Calculated properties

We ran scalar-relativistic ωB97M-V on an isolated P⁰–Ga⁰ atom pair (zero of energy at infinitely separated atoms, lowest electronic state obtained) (remark: not checked against measurements) and found that its pair interaction energy at an interatomic distance of 0.2 Å is 8829.0 eV, its pair interaction energy at an interatomic distance of 0.25 Å is 5520.5 eV, its pair interaction energy at an interatomic distance of 0.3 Å is 3590.4 eV, its pair interaction energy at an interatomic distance of 0.35 Å is 2414.1 eV, its pair interaction energy at an interatomic distance of 0.4 Å is 1687.3 eV and its pair interaction energy at an interatomic distance of 0.45 Å is 1223.2 eV.

We ran scalar-relativistic MP2 on an isolated N⁰–Kr⁰ atom pair (zero of energy at infinitely separated atoms, lowest electronic state obtained) (remark: not checked against measurements; less sure, as one determinant describes the pair poorly) and found that its pair interaction energy at an interatomic distance of 0.5 Å is 551.7 eV.

When an isolated Tc⁰–Bi⁰ atom pair (zero of energy at infinitely separated atoms, lowest electronic state obtained) is calculated with scalar-relativistic MP2 (remark: not checked against measurements), the pair interaction energy at an interatomic distance of 0.5 Å is 4058.6 eV, the pair interaction energy at an interatomic distance of 0.6 Å is 2260.0 eV, the pair interaction energy at an interatomic distance of 0.7 Å is 1314.7 eV, the pair interaction energy at an interatomic distance of 0.8 Å is 780.4 eV, the pair interaction energy at an interatomic distance of 0.9 Å is 480.1 eV and the pair interaction energy at an interatomic distance of 1 Å is 306.7 eV.

We ran scalar-relativistic PBE0 on an isolated B⁰–Cl⁰ atom pair (zero of energy at infinitely separated atoms, lowest electronic state obtained) (remark: not checked against measurements) and found that its pair interaction energy at an interatomic distance of 1.3 Å is -1.038 eV and its pair interaction energy at an interatomic distance of 1.4 Å is -3.330 eV.

When an isolated P⁰–Pd⁰ atom pair (zero of energy at infinitely separated atoms, lowest electronic state obtained) is calculated with scalar-relativistic CCSD(T) (remark: not checked against measurements), the pair interaction energy at an interatomic distance of 1.2 Å is 36.27 eV, the pair interaction energy at an interatomic distance of 1.3 Å is 21.69 eV, the pair interaction energy at an interatomic distance of 1.4 Å is 12.55 eV, the pair interaction energy at an interatomic distance of 1.5 Å is 6.616 eV, the pair interaction energy at an interatomic distance of 1.6 Å is 2.861 eV and the pair interaction energy at an interatomic distance of 1.8 Å is -0.830 eV.

We ran scalar-relativistic MP2 on an isolated F⁰–Ta⁰ atom pair (zero of energy at infinitely separated atoms, lowest electronic state obtained) (remark: not checked against measurements; lacks spin-orbit coupling, which matters here) and found that its pair interaction energy at an interatomic distance of 0.8 Å is 159.8 eV, its pair interaction energy at an interatomic distance of 0.9 Å is 92.33 eV, its pair interaction energy at an interatomic distance of 1 Å is 52.99 eV, its pair interaction energy at an interatomic distance of 1.1 Å is 29.25 eV, its pair interaction energy at an interatomic distance of 1.2 Å is 14.44 eV and its pair interaction energy at an interatomic distance of 1.3 Å is 5.234 eV.

We ran scalar-relativistic PBE0 on an isolated Tc⁰–In⁰ atom pair (zero of energy at infinitely separated atoms, lowest electronic state obtained) (remark: not checked against measurements) and found that its pair interaction energy at an interatomic distance of 0.8 Å is 586.9 eV, its pair interaction energy at an interatomic distance of 0.9 Å is 358.6 eV, its pair interaction energy at an interatomic distance of 1 Å is 228.7 eV, its pair interaction energy at an interatomic distance of 1.1 Å is 149.9 eV, its pair interaction energy at an interatomic distance of 1.2 Å is 99.18 eV and its pair interaction energy at an interatomic distance of 1.3 Å is 65.89 eV.

We ran scalar-relativistic Hartree-Fock on an isolated Zn⁰–Zr⁰ atom pair (zero of energy at infinitely separated atoms, lowest electronic state obtained) (remark: not checked against measurements) and found that its pair interaction energy at an interatomic distance of 0.3 Å is 7748.0 eV, its pair interaction energy at an interatomic distance of 0.35 Å is 5207.2 eV, its pair interaction energy at an interatomic distance of 0.4 Å is 3629.9 eV, its pair interaction energy at an interatomic distance of 0.45 Å is 2581.8 eV, its pair interaction energy at an interatomic distance of 0.5 Å is 1893.1 eV and its pair interaction energy at an interatomic distance of 0.6 Å is 1048.8 eV.

When an isolated Al⁰–V⁰ atom pair (zero of energy at infinitely separated atoms, lowest electronic state obtained) is calculated with scalar-relativistic MP2 (remark: not checked against measurements), the pair interaction energy at an interatomic distance of 0.15 Å is 10382.7 eV, the pair interaction energy at an interatomic distance of 0.2 Å is 5930.2 eV, the pair interaction energy at an interatomic distance of 0.25 Å is 3745.3 eV, the pair interaction energy at an interatomic distance of 0.3 Å is 2561.6 eV, the pair interaction energy at an interatomic distance of 0.35 Å is 1760.0 eV and the pair interaction energy at an interatomic distance of 0.4 Å is 1225.3 eV.

When an isolated Ni⁰–Pd⁰ atom pair (zero of energy at infinitely separated atoms, lowest electronic state obtained) is calculated with scalar-relativistic LDA (remark: not checked against measurements), the pair interaction energy at an interatomic distance of 0.7 Å is 567.2 eV, the pair interaction energy at an interatomic distance of 0.8 Å is 328.7 eV, the pair interaction energy at an interatomic distance of 0.9 Å is 198.6 eV, the pair interaction energy at an interatomic distance of 1 Å is 121.9 eV, the pair interaction energy at an interatomic distance of 1.1 Å is 74.68 eV and the pair interaction energy at an interatomic distance of 1.2 Å is 45.18 eV.

We ran scalar-relativistic PBE0 on an isolated pair of neutral Ge and Mo atoms (lowest electronic state found, relative to the separate atoms) (remark: not checked against measurements) and found that its pair interaction energy at an interatomic distance of 2.2 Å is -1.452 eV.

When an isolated Sc⁰–Zr⁰ atom pair (zero of energy at infinitely separated atoms, lowest electronic state obtained) is calculated with scalar-relativistic LDA (remark: not checked against measurements), the pair interaction energy at an interatomic distance of 0.6 Å is 840.8 eV, the pair interaction energy at an interatomic distance of 0.7 Å is 508.3 eV, the pair interaction energy at an interatomic distance of 0.8 Å is 309.8 eV, the pair interaction energy at an interatomic distance of 0.9 Å is 188.8 eV, the pair interaction energy at an interatomic distance of 1 Å is 119.0 eV and the pair interaction energy at an interatomic distance of 1.1 Å is 75.13 eV.

We ran scalar-relativistic Hartree-Fock on an isolated He⁰–Ba⁰ atom pair (zero of energy at infinitely separated atoms, lowest electronic state obtained) (remark: not checked against measurements) and found that its pair interaction energy at an interatomic distance of 3.75 Å is 0.099 eV and its pair interaction energy at an interatomic distance of 4 Å is 0.068 eV.

We ran scalar-relativistic ωB97M-V on an isolated pair of neutral Al and Ta atoms (lowest electronic state found, relative to the separate atoms) (remark: not checked against measurements) and found that its pair interaction energy at an interatomic distance of 0.25 Å is 8971.1 eV, its pair interaction energy at an interatomic distance of 0.3 Å is 5687.0 eV, its pair interaction energy at an interatomic distance of 0.35 Å is 3790.9 eV, its pair interaction energy at an interatomic distance of 0.4 Å is 2634.8 eV, its pair interaction energy at an interatomic distance of 0.45 Å is 1882.5 eV and its pair interaction energy at an interatomic distance of 0.5 Å is 1364.7 eV.

When an isolated Cd⁰–La⁰ atom pair (zero of energy at infinitely separated atoms, lowest electronic state obtained) is calculated with scalar-relativistic Hartree-Fock (remark: not checked against measurements), the pair interaction energy at an interatomic distance of 2.4 Å is 2.552 eV, the pair interaction energy at an interatomic distance of 2.6 Å is 1.310 eV, the pair interaction energy at an interatomic distance of 2.8 Å is 0.646 eV and the pair interaction energy at an interatomic distance of 3 Å is 0.318 eV.

When an isolated pair of neutral Al and Sn atoms (lowest electronic state found, relative to the separate atoms) is calculated with scalar-relativistic MP2 (remark: not checked against measurements), the pair interaction energy at an interatomic distance of 0.6 Å is 714.1 eV, the pair interaction energy at an interatomic distance of 0.7 Å is 444.2 eV, the pair interaction energy at an interatomic distance of 0.8 Å is 277.4 eV, the pair interaction energy at an interatomic distance of 0.9 Å is 171.2 eV, the pair interaction energy at an interatomic distance of 1 Å is 107.7 eV and the pair interaction energy at an interatomic distance of 1.1 Å is 69.49 eV.

When an isolated Se⁰–Sb⁰ atom pair (zero of energy at infinitely separated atoms, lowest electronic state obtained) is calculated with scalar-relativistic LDA (remark: not checked against measurements), the pair interaction energy at an interatomic distance of 1.3 Å is 52.99 eV, the pair interaction energy at an interatomic distance of 1.4 Å is 33.91 eV, the pair interaction energy at an interatomic distance of 1.5 Å is 20.84 eV, the pair interaction energy at an interatomic distance of 1.6 Å is 11.87 eV, the pair interaction energy at an interatomic distance of 1.8 Å is 1.639 eV and the pair interaction energy at an interatomic distance of 2 Å is -2.745 eV.

When an isolated S⁰–Ar⁰ atom pair (zero of energy at infinitely separated atoms, lowest electronic state obtained) is calculated with scalar-relativistic r²SCAN (remark: not checked against measurements), the pair interaction energy at an interatomic distance of 0.45 Å is 939.1 eV, the pair interaction energy at an interatomic distance of 0.5 Å is 704.4 eV, the pair interaction energy at an interatomic distance of 0.6 Å is 428.4 eV, the pair interaction energy at an interatomic distance of 0.7 Å is 281.8 eV, the pair interaction energy at an interatomic distance of 0.8 Å is 191.5 eV and the pair interaction energy at an interatomic distance of 0.9 Å is 127.9 eV.

We ran scalar-relativistic LDA on an isolated As⁰–Hg⁰ atom pair (zero of energy at infinitely separated atoms, lowest electronic state obtained) (remark: not checked against measurements) and found that its pair interaction energy at an interatomic distance of 0.35 Å is 9060.4 eV, its pair interaction energy at an interatomic distance of 0.4 Å is 6237.7 eV, its pair interaction energy at an interatomic distance of 0.45 Å is 4405.7 eV, its pair interaction energy at an interatomic distance of 0.5 Å is 3142.6 eV, its pair interaction energy at an interatomic distance of 0.6 Å is 1656.6 eV and its pair interaction energy at an interatomic distance of 0.7 Å is 942.0 eV.

We ran scalar-relativistic LDA on an isolated Zn⁰–Ge⁰ atom pair (zero of energy at infinitely separated atoms, lowest electronic state obtained) (remark: not checked against measurements) and found that its pair interaction energy at an interatomic distance of 2 Å is -0.697 eV and its pair interaction energy at an interatomic distance of 2.2 Å is -1.246 eV.

We ran scalar-relativistic PBE0 on an isolated Pd⁰–Lu⁰ atom pair (zero of energy at infinitely separated atoms, lowest electronic state obtained) (remark: not checked against measurements) and found that its pair interaction energy at an interatomic distance of 0.35 Å is 10816.4 eV, its pair interaction energy at an interatomic distance of 0.4 Å is 7383.5 eV, its pair interaction energy at an interatomic distance of 0.45 Å is 5131.5 eV, its pair interaction energy at an interatomic distance of 0.5 Å is 3595.1 eV, its pair interaction energy at an interatomic distance of 0.6 Å is 1901.4 eV and its pair interaction energy at an interatomic distance of 0.7 Å is 1076.3 eV.

When an isolated Ti⁰–Ni⁰ atom pair (zero of energy at infinitely separated atoms, lowest electronic state obtained) is calculated with scalar-relativistic CCSD(T) (remark: not checked against measurements), the pair interaction energy at an interatomic distance of 0.6 Å is 551.0 eV, the pair interaction energy at an interatomic distance of 0.7 Å is 298.7 eV, the pair interaction energy at an interatomic distance of 0.8 Å is 172.2 eV, the pair interaction energy at an interatomic distance of 0.9 Å is 102.9 eV, the pair interaction energy at an interatomic distance of 1 Å is 61.18 eV and the pair interaction energy at an interatomic distance of 1.1 Å is 35.49 eV.

When an isolated H⁰–Au⁰ atom pair (zero of energy at infinitely separated atoms, lowest electronic state obtained) is calculated with scalar-relativistic ωB97M-V (remark: not checked against measurements), the pair interaction energy at an interatomic distance of 0.07 Å is 8519.6 eV, the pair interaction energy at an interatomic distance of 0.1 Å is 4844.9 eV, the pair interaction energy at an interatomic distance of 0.125 Å is 3307.1 eV, the pair interaction energy at an interatomic distance of 0.15 Å is 2357.9 eV, the pair interaction energy at an interatomic distance of 0.2 Å is 1306.7 eV and the pair interaction energy at an interatomic distance of 0.25 Å is 798.2 eV.

When an isolated pair of neutral Ge and Ir atoms (lowest electronic state found, relative to the separate atoms) is calculated with scalar-relativistic ωB97M-V (remark: not checked against measurements; lacks spin-orbit coupling, which matters here), the pair interaction energy at an interatomic distance of 1 Å is 187.3 eV, the pair interaction energy at an interatomic distance of 1.1 Å is 117.1 eV, the pair interaction energy at an interatomic distance of 1.2 Å is 72.24 eV, the pair interaction energy at an interatomic distance of 1.3 Å is 43.86 eV, the pair interaction energy at an interatomic distance of 1.4 Å is 25.74 eV and the pair interaction energy at an interatomic distance of 1.5 Å is 14.16 eV.

We ran scalar-relativistic Hartree-Fock on an isolated pair of neutral I and Ta atoms (lowest electronic state found, relative to the separate atoms) (remark: not checked against measurements; lacks spin-orbit coupling, which matters here) and found that its pair interaction energy at an interatomic distance of 1.1 Å is 206.2 eV, its pair interaction energy at an interatomic distance of 1.2 Å is 139.0 eV, its pair interaction energy at an interatomic distance of 1.3 Å is 95.15 eV, its pair interaction energy at an interatomic distance of 1.4 Å is 64.93 eV, its pair interaction energy at an interatomic distance of 1.5 Å is 44.19 eV and its pair interaction energy at an interatomic distance of 1.6 Å is 29.80 eV.

We ran scalar-relativistic MP2 on an isolated pair of neutral F and Ar atoms (lowest electronic state found, relative to the separate atoms) (remark: not checked against measurements) and found that its pair interaction energy at an interatomic distance of 2.4 Å is 0.105 eV.

When an isolated pair of neutral He and Se atoms (lowest electronic state found, relative to the separate atoms) is calculated with scalar-relativistic LDA (remark: not checked against measurements), the pair interaction energy at an interatomic distance of 2.2 Å is 0.194 eV, the pair interaction energy at an interatomic distance of 2.4 Å is 0.064 eV, the pair interaction energy at an interatomic distance of 2.6 Å is 0.007 eV and the pair interaction energy at an interatomic distance of 2.8 Å is -0.014 eV.

We ran scalar-relativistic CCSD(T) on an isolated N⁰–Mg⁰ atom pair (zero of energy at infinitely separated atoms, lowest electronic state obtained) (remark: not checked against measurements; less sure, as one determinant describes the pair poorly) and found that its pair interaction energy at an interatomic distance of 1.3 Å is 7.153 eV.

When an isolated Sr⁰–In⁰ atom pair (zero of energy at infinitely separated atoms, lowest electronic state obtained) is calculated with scalar-relativistic r²SCAN (remark: not checked against measurements), the pair interaction energy at an interatomic distance of 0.7 Å is 940.9 eV, the pair interaction energy at an interatomic distance of 0.8 Å is 568.7 eV, the pair interaction energy at an interatomic distance of 0.9 Å is 349.1 eV, the pair interaction energy at an interatomic distance of 1 Å is 222.2 eV, the pair interaction energy at an interatomic distance of 1.1 Å is 146.6 eV and the pair interaction energy at an interatomic distance of 1.2 Å is 99.28 eV.

We ran scalar-relativistic CCSD(T) on an isolated Si⁰–Hf⁰ atom pair (zero of energy at infinitely separated atoms, lowest electronic state obtained) (remark: not checked against measurements; lacks spin-orbit coupling, which matters here) and found that its pair interaction energy at an interatomic distance of 1.5 Å is 12.37 eV and its pair interaction energy at an interatomic distance of 1.8 Å is 1.460 eV.

We ran scalar-relativistic PBE0 on an isolated Co⁰–W⁰ atom pair (zero of energy at infinitely separated atoms, lowest electronic state obtained) (remark: not checked against measurements) and found that its pair interaction energy at an interatomic distance of 0.3 Å is 10870.7 eV, its pair interaction energy at an interatomic distance of 0.35 Å is 7179.1 eV, its pair interaction energy at an interatomic distance of 0.4 Å is 4839.0 eV, its pair interaction energy at an interatomic distance of 0.45 Å is 3365.7 eV, its pair interaction energy at an interatomic distance of 0.5 Å is 2407.3 eV and its pair interaction energy at an interatomic distance of 0.6 Å is 1289.9 eV.

When an isolated Ti⁰–Re⁰ atom pair (zero of energy at infinitely separated atoms, lowest electronic state obtained) is calculated with scalar-relativistic PBE0 (remark: not checked against measurements), the pair interaction energy at an interatomic distance of 0.7 Å is 652.1 eV, the pair interaction energy at an interatomic distance of 0.8 Å is 370.8 eV and the pair interaction energy at an interatomic distance of 0.9 Å is 214.2 eV.